compound  space group  method  heat of formation [eV per atom]
AsNbO4  Pnna  SevenNet-0 (machine-learned potential)  -1.97
SnPbHf2O6  Amm2  SevenNet-0 (machine-learned potential)  -2.60
Ta3V3N4  No. 99  DFT (PBEsol)  -1.09
B2AsSb  P-4m2  MACE-MPA-0 (machine-learned potential)  0.24